First-principles data

crystal & space group & method & result \\
\hline
CaYRh4Ge4 & P4/mmm & DFT (r2SCAN) & number of electrons in occupied 4d states per Y atom 2.0; occupied Y 4d band center relative to the Fermi level -2.90 eV; number of electrons in occupied 4d states per Rh atom 8.4; occupied Rh 4d band center relative to the Fermi level -3.08 eV; number of electrons in occupied 4s states per Ge atom 1.4; occupied Ge 4s band center relative to the Fermi level -9.51 eV \\
C$_{14}$H$_{16}$CuF$_6$N$_8$O$_6$S$_2$ & P-1 & r2SCAN+rVV10 & number of electrons in occupied 2p states per N atom 3.4; band center ε_2p − E$_{VBM}$ of occupied N states -5.33 eV; number of electrons in occupied 1s states per H atom 0.6; band center ε_1s − E$_{VBM}$ of occupied H states -6.84 eV; number of electrons in occupied 3p states per S atom 1.4; band center ε_3p − E$_{VBM}$ of occupied S states -6.77 eV \\